Calculated properties

| compound | space group | method | volume [A^3/atom] |
|---|---|---|---|
| monoclinic FrRbHfF<sub>6</sub> | Cm, monoclinic | PBEsol | 25 |
| RbBeB3O6 | P-6 | r²SCAN+rVV10 | 12 |